DFT results

Stillinger-Weber (force field) gives Cd2STe in P3m1 a bulk modulus of 49 GPa.

PET-MAD-S 1.6 (machine-learned potential) predicts that orthorhombic CuInAl in Fmmm has a bulk modulus of 89 GPa.

PET-MAD-S 1.6 (machine-learned potential) predicts that tetragonal Hf2CN in P4/mmm has a bulk modulus of 224 GPa.

Stillinger-Weber (force field) predicts that triclinic Zn3CdHg2S6 in P1 has a bulk modulus of 70 GPa.

SevenNet-0 (machine-learned potential) gives Lu2GaAlO6 in C2/m a bulk modulus of 165 GPa.

MACE-MPA-0 (machine-learned potential) gives orthorhombic ScVSi4 in F222 a bulk modulus of 141 GPa.

MACE-MPA-0 (machine-learned potential) predicts that monoclinic PtPdCo2Si3Ge in Pm has a bulk modulus of 169 GPa.

DFT-PBE predicts that In4P3N in P-43m has a bulk modulus of 69 GPa.

DFT-PBEsol gives ScBiGa2O6 in R3 a bulk modulus of 154 GPa.

PET-MAD-S 1.6 (machine-learned potential) predicts that rhombohedral CdZn4S5 in R3m has a bulk modulus of 70 GPa.

Experimentally, NaBr (Fm-3m) has a bulk modulus of 19.9 GPa (NaCl structure, 298 K, adiabatic). MACE-MPA-0 (machine-learned potential) gives B1 NaBr a bulk modulus of 19 GPa.

SevenNet-0 (machine-learned potential) gives monoclinic Mg3ZnSi4O12 in C2 a bulk modulus of 96 GPa.